Computed values

carbon dangling bond back-bonded to three silicon atoms near the interface of SiO2 on the polar basal faces of 4H-SiC (model #2), 0.9 Å into the 4H-SiC from interface 2, the C face, (000-1), of 4H-SiC against SiO2 by TASK (remark: one site in one model; the same calculation in HSE06 failed its lab check) → effective correlation energy U (charge 0) 1.78 eV
an O vacancy near the interface of HfSiO4 on Si(001), 5.7 Å into the amorphous HfSiO4 from interface 2, the lower (001) face of Si against HfSiO4, at a site bonded to 2 Si by DFT (r2SCAN) (remark: one site in one model; not converged with the cell's size; a lower structure may be missing; the same calculation in HSE06 missed its lab check) → effective correlation energy U (charge +1) -1.31 eV
interstitial O in amorphous InGaZnO4, at a site where it rests at charge 0 as a peroxide ion, with O bonded to In at 2.16 Å, In at 2.40 Å, and O bonded to Ga at 1.86 Å, In at 2.24 Å by HISS (remark: a learned potential made the glass; not checked against measurements, and a related check on crystals missed; a single hole may be bound too weakly; one site in one model) → effective correlation energy U -1.06 eV
peroxide center from intrinsic hole trapping (q = +2) in amorphous indium-gallium-zinc oxide with a metal atom ratio of 1:3:2, on atoms within a few Å of an O site at the top of the valence band, originally bonded to Zn at 1.89 Å, Zn at 1.98 Å, In at 2.04 Å by DD-PBE0 (remark: a learned potential made the glass; not checked against measurements, and a related check on crystals missed; a single hole may be bound too weakly; one site in one model) → effective correlation energy U 0.03 eV
molecular O2 trapped interstitially in an amorphous In/Ga/Zn oxide, In:Ga:Zn = 2:1:2, at a site beside a void where it rests at charge 0 as a triplet O2 molecule, with O bonded to Zn at 2.35 Å, and O bonded to In at 2.56 Å by DD-PBE0 (remark: a learned potential made the glass; not checked against measurements, and a related check on crystals missed; one site in one model) → effective correlation energy U 0.17 eV
an O vacancy near the interface of amorphous Al2O3 on amorphous InGa3Zn2O8, 5.2 Å into the amorphous Al2O3 from interface 1, at a site bonded to 4 Al by hybrid DFT (HSE06) (remark: one site in one model; a lower structure may be missing; this method missed its lab check) → effective correlation energy U (charge +1) -0.03 eV
interstitial O in non-crystalline In-Zn oxide of metal ratio In:Zn = 5:1, at a site where it rests at charge 0 as a peroxide ion, with O bonded to Zn at 1.98 Å, Zn at 2.05 Å, In at 2.22 Å, and O bonded to Zn at 2.01 Å, In at 2.42 Å, In at 2.44 Å by HSE06 (relaxed in HSE06) (remark: a learned potential made the glass; not checked against measurements, and a related check on crystals missed; one site in one model; includes a lasting rearrangement of the glass) → effective correlation energy U -1.04 eV
O2 interstitial in amorphous In-Zn oxide with a cation ratio of In:Zn = 1:3, at a site beside a void where it rests at charge 0 as a triplet O2 molecule, with O bonded to Zn at 2.36 Å, and O bonded to Zn at 2.31 Å by DFT (r2SCAN) (remark: a learned potential made the glass; not checked against measurements, and a related check on crystals missed; one site in one model; includes a lasting rearrangement of the glass) → effective correlation energy U 0.29 eV
near-interface H interstitial in the o-Hf0.5Zr0.5O2(100)/a-SiO2 stack, 2.8 Å into the amorphous SiO2 from interface 2, bonded to 1 O at charge +1, bonded to 1 Si + 1 Zr at charge -1 by DFT (r2SCAN) (remark: one site in one model; its depth differs with its charge; the same calculation in HSE06 missed its lab check) → effective correlation energy U (charge 0) -2.67 eV
N occupying the oxygen site in amorphous 3:2:1 In-Ga-Zn oxide, at an O site originally bonded to Ga at 1.98 Å, Ga at 2.11 Å, In at 2.12 Å, In at 2.19 Å by DFT (r2SCAN) (remark: a learned potential made the glass; not checked against measurements, and a related check on crystals missed; a single hole may be bound too weakly; one site in one model) → effective correlation energy U 0.38 eV
O vacancy in the near-interface region of crystalline monoclinic HfO2(001) on amorphous SiO2, 3.5 Å into the monoclinic HfO2 from interface 2, at a site bonded to 3 Hf by HISS (remark: one site in one model; the same calculation in HSE06 missed its lab check) → effective correlation energy U (charge -1) 0.08 eV
interstitial O in non-crystalline In-Ga oxide of metal ratio In:Ga = 3:1, at a site where it rests at charge 0 as a peroxide ion, with O bonded to In at 2.11 Å, In at 2.13 Å, and O bonded to In at 2.12 Å, Ga at 2.14 Å by hybrid DFT (HSE06) (remark: a learned potential made the glass; not checked against measurements, and a related check on crystals missed; a single hole may be bound too weakly; one site in one model; includes a lasting rearrangement of the glass) → effective correlation energy U -1.09 eV
near-interface V_O, SiO2 on Si-strained Si0.5Ge0.5(001), 0.7 Å into the amorphous SiO2 from interface 2, at a site bonded to 2 Si by hybrid DFT (HSE06) (remark: one site in one model; this method missed its lab check) → effective correlation energy U (charge +1) -1.57 eV
interstitial-type O defect near the boundary of non-crystalline HfO2 on non-crystalline InGaZn4O7, 3.1 Å into the amorphous InGaZn4O7 from interface 1, bonded to 1 Ga + 1 In + 2 Zn at charge 0, bonded to 1 Ga + 1 In + 2 Zn at charge -2 by TASK (remark: one site in one model; includes a wider rearrangement of the stack; the same calculation in HSE06 missed its lab check) → effective correlation energy U (charge -1) -0.14 eV
interstitial-type H defect near the boundary of non-crystalline Al2O3 on non-crystalline In3GaZn2O8, 5.8 Å into the amorphous Al2O3 from interface 1, bonded to 1 O at charge +1, bonded to 2 Al at charge -1 by TASK (remark: one site in one model; its depth differs with its charge; the same calculation in HSE06 missed its lab check) → effective correlation energy U (charge 0) -3.31 eV
interstitial-type O defect near the boundary of non-crystalline Al2O3 on non-crystalline InGaZn4O7, 7.0 Å into the amorphous InGaZn4O7 from interface 2, bonded to 1 In + 3 Zn at charge +2, bonded to 1 Ga + 2 In + 1 Zn at charge -2 by DFT (r2SCAN) (remark: one site in one model; the defect moves or rebonds away from this site; the same calculation in HSE06 missed its lab check) → effective correlation energy U (charge 0) 0.60 eV
an interstitial O2 molecule in amorphous In-Ga oxide (In:Ga = 2:1), at a site beside a void where it rests at charge 0 as a triplet O2 molecule, with O bonded to Ga at 2.33 Å, and O bonded to In at 2.41 Å by hybrid DFT (HSE06) (remark: a learned potential made the glass; not checked against measurements, and a related check on crystals missed; one site in one model; includes a lasting rearrangement of the glass) → effective correlation energy U 0.99 eV
N on O's site in amorphous In-Ga-Zn oxide (In:Ga:Zn = 2:1:3), at an O site originally bonded to Zn at 1.88 Å, Zn at 1.92 Å, In at 2.04 Å by HSE06 (relaxed in HSE06) (remark: a learned potential made the glass; not checked against measurements, and a related check on crystals missed; one site in one model; includes a lasting rearrangement of the glass) → effective correlation energy U -0.30 eV
SiO2 on Si(001), model 3, Si dangling bond (backed by three Si, a centre of the Pb family) near the interface, 0.9 Å into the Si from interface 1 by hybrid DFT (HSE06) (remark: one site in one model; this method failed its lab check) → effective correlation energy U (charge 0) 0.86 eV
near-interface O interstitial at Al2O3 on GaN(0001), 3.1 Å into the amorphous Al2O3 from interface 1, the Ga face, (0001), of GaN against Al2O3, bonded to 2 Al + 1 O at charge 0, bonded to 3 Al at charge -2 by HISS (remark: one site in one model; the same calculation in HSE06 missed its lab check) → effective correlation energy U (charge -1) -0.77 eV
a-HfO2/a-InGaZnO4 interface with a nearby oxygen vacancy, 0.0 Å into the amorphous HfO2 from interface 1, at a site bonded to 2 Hf + 1 In + 1 Zn by TASK (remark: one site in one model; includes a wider rearrangement of the stack; not converged with the cell's size; a lower structure may be missing; the same calculation in HSE06 missed its lab check) → effective correlation energy U (charge +1) -1.26 eV
N on O's site in amorphous In-Zn oxide (In:Zn = 1:5), at an O site originally bonded to Zn at 1.94 Å, In at 2.09 Å, In at 2.25 Å by HISS (remark: a learned potential made the glass; not checked against measurements, and a related check on crystals missed; a single hole may be bound too weakly; one site in one model; may include the glass's own relaxation) → effective correlation energy U -0.90 eV
peroxide defect formed by hole self-trapping (charge state +2) in a-In2O3, on atoms within a few Å of an O site at the top of the valence band, originally bonded to In at 2.06 Å, In at 2.10 Å, In at 2.12 Å by HSE06 (relaxed in HSE06) (remark: a learned potential made the glass; not checked against measurements, and a related check on crystals missed; one site in one model; includes a lasting rearrangement of the glass) → effective correlation energy U 0.00 eV
interstitial O in non-crystalline In-Ga oxide of metal ratio In:Ga = 1:1, at a site where it rests at charge 0 as a peroxide ion, with O bonded to In at 2.24 Å, In at 2.39 Å, In at 2.63 Å, and O bonded to In at 2.13 Å, In at 2.17 Å, Ga at 2.34 Å by hybrid DFT (HSE06) (remark: a learned potential made the glass; not checked against measurements, and a related check on crystals missed; a single hole may be bound too weakly; one site in one model; a lower form of another sort isn't counted) → effective correlation energy U -0.93 eV
oxygen interstitial (O_i) in a-In-Ga-Zn-O with In:Ga:Zn = 2:1:1, at a site where it rests at charge 0 as a peroxide ion, with O bonded to Ga at 2.01 Å, In at 2.18 Å, and O bonded to In at 2.20 Å, In at 2.21 Å, In at 2.60 Å by HISS (remark: a learned potential made the glass; not checked against measurements, and a related check on crystals missed; a single hole may be bound too weakly; one site in one model) → effective correlation energy U -0.20 eV
interstitial O in non-crystalline In-Zn oxide of metal ratio In:Zn = 1:2, at a site where it rests at charge 0 as a peroxide ion, with O bonded to Zn at 2.04 Å, Zn at 2.05 Å, Zn at 2.11 Å, and O bonded to Zn at 2.01 Å, Zn at 2.02 Å by HSE06 (relaxed in HSE06) (remark: a learned potential made the glass; not checked against measurements, and a related check on crystals missed; one site in one model) → effective correlation energy U -0.70 eV
N on O's site in amorphous In-Ga-Zn oxide (In:Ga:Zn = 10:1:1), at an O site originally bonded to In at 2.11 Å, In at 2.18 Å, In at 2.20 Å, In at 2.44 Å by DD-PBE0 (remark: a learned potential made the glass; not checked against measurements, and a related check on crystals missed; a single hole may be bound too weakly; one site in one model) → effective correlation energy U -0.55 eV
N on O's site in amorphous In-Ga-Zn oxide (In:Ga:Zn = 5:1:3), at an O site originally bonded to Ga at 1.92 Å, Zn at 2.14 Å, In at 2.26 Å, In at 2.28 Å by DD-PBE0 (remark: a learned potential made the glass; not checked against measurements, and a related check on crystals missed; a single hole may be bound too weakly; one site in one model) → effective correlation energy U -1.10 eV
a Si vacancy near the interface of SiO2 on Si0.75Ge0.25(110) strained to Si, 4.5 Å into the Si0.75Ge0.25 from interface 2, at a site bonded to 1 Ge + 3 Si by TASK (remark: one site in one model; a nearby site is lower; a lower state of another sort isn't counted; a broken-symmetry spin state; the same calculation in HSE06 missed its lab check) → effective correlation energy U (charge -1) 0.46 eV
N occupying the oxygen site in amorphous 1:2:1 In-Ga-Zn oxide, at an O site originally bonded to Ga at 1.86 Å, In at 2.06 Å, In at 2.16 Å by HSE06 (relaxed in HSE06) (remark: a learned potential made the glass; not checked against measurements, and a related check on crystals missed; one site in one model; may include the glass's own relaxation) → effective correlation energy U 0.31 eV
oxygen interstitial (O_i) in a-In-Ga-Zn-O with In:Ga:Zn = 3:1:2, at a site where it rests at charge 0 as a peroxide ion, with O bonded to In at 2.15 Å, In at 2.17 Å, and O bonded to Zn at 2.00 Å, In at 2.26 Å by DFT (r2SCAN) (remark: a learned potential made the glass; not checked against measurements, and a related check on crystals missed; a single hole may be bound too weakly; one site in one model) → effective correlation energy U 0.03 eV
non-bridging O bonded to one Al near the a-Al2O3/1L WSe2 interface, 1.0 Å into the amorphous Al2O3 from interface 2 by HISS (remark: one site in one model; a nearby site is lower; a lower state of another sort isn't counted; the defect moves or rebonds away from this site; not converged with the cell's size; the same calculation in HSE06 missed its lab check) → effective correlation energy U (charge 0) -0.26 eV